Calculated properties

| compound | symmetry | case | method | remark | result |
|---|---|---|---|---|---|
| Rh2CrTe4 (110) | C2/m, No. 12 | thickness t = 3.8 Å | DFT-HSE06 | doubtful: it includes the strain energy of another functional's geometry | specific surface energy 0.57 J/m^2 |
| B19′ PdTi (010) | - | thickness t = 6.8 Å | DFT-PBEsol | - | E_vac − EF 4.26 eV |
| Ag3Au2Pd2 (100) | C2/m, No. 12 | thickness t = 8.8 Å | HISS | doubtful | E_vac − EF 4.43 eV |
| InLa2 (010) | Pnma, No. 62 | thickness t = 5.5 Å | DFT-r2SCAN | - | E_vac − EF 2.85 eV |
| Zn2BaSb2 | Pnma, No. 62 | - | DFT (LDA) | doubtful: it includes the strain energy of another functional's geometry | heat of formation -0.48 eV/atom |
| K5H4F (100) | Immm, No. 71 | thickness t = 7.8 Å | DFT-r2SCAN | - | specific surface energy 0.35 J/m^2 |
| In2Ni4Sr (101) | I4/mcm, No. 140 | thickness t = 8.3 Å | DFT-HSE06 | - | density of states N(E) averaged over approximately EF ± 0.2 eV 0.444 states/eV per atom |
| PdNbGe | Pnma, No. 62 | - | DFT-HSE06 | - | cell volume per atom 15.7 Å^3/atom |
| PtRh4 | I4/m, No. 87 | neutral rhodium-site vacancy (V_Rh), 30-atom simulation cell | DFT-PBEsol | - | density of states N(E) averaged over approximately EF ± 0.4 eV 1.424 states/eV per atom |
| ZnHg2S3 (100) | Cmc21, No. 36 | thickness t = 12.1 Å | DFT-r2SCAN | - | ionization energy 5.97 eV |
| BaSrV4Mo2O16 | C2/m | - | SevenNet-0 (machine-learned potential) | - | K0 51 GPa |
| HgZnCd2Se2Te2 | Cm, No. 8 | - | Stillinger-Weber (force field) | - | transverse wave speed cT in a polycrystalline solid 1.799 km/s; θD^el 194.3 K |